[DFT (LDA)] TiRuCoNi in F4̄3m: calculated E_gap = 0.00 eV
[HSE06@PBE] BiSbSeTe₂ in Cm: calculated E_gap = 0.54 eV
[GLLB-SC] ZrAsBr, sheet: calculated min. direct gap = 3.084 eV
[PBE+U] MnNiF₄ in Cmmm, -2.4% uniaxial strain along [100]: cell volume per atom = 12.2 Å³ per atom
[PET-OMAD-S (machine-learned potential)] Ca₂ZnO₂Cl₂ in I4/mmm, at 15 GPa: lowest zone-centre optic mode frequency (negative when imaginary) = 129.9 cm^-1
[rigid-ion Morse (force field)] Ba2TiSnO6 in P4/mmm, -3% biaxial strain in the (001) plane, other dimensions held: strain energy per atom = 30.64 meV atom⁻¹, average in-plane normal stress (+ tensile, − compressive) = -13.27 GPa
[DFT-PBEsol] IrPdNi₂Si₂Ge₂ in Pm, +1.5% biaxial strain in the (001) plane, other dimensions held: ⟨dNN⟩ = 2.366 Å, shortest Si nearest-neighbour distance = 2.306 Å, longest Si–neighbour distance in the first coordination sphere = 2.809 Å
[revPBE] tetragonal rutile VO₂: net spin moment = 0.33 μB per atom